Computed values

Formula & Symmetry & Case & Method & Lowest optical phonon at the zone centre (negative if imaginary) [cm⁻¹] & Mean electronic relative permittivity & Long-wavelength refractive index (mean over directions) \\
\hline
ZnV₂O₆ (zinc metavanadate) & C2, monoclinic & +0.75% biaxial strain parallel to (100) & DFT-PBEsol & 59.64 & 4.548 & 2.132 \\